DFT results

Within r²SCAN+rVV10, the band of the bend of OH bonded to Hf (one mode per cell) at the reacting site before the step O-H* + Si(nPr)Cl3 → O-Si(nPr)Cl2* + HCl on hydroxylated m-HfO2(-111) with 2.3 terminal and 2.3 bridging OH groups per nm² (1.3 nm² surface cell) is found to have a contribution of the assigned motion to the band of 79 %.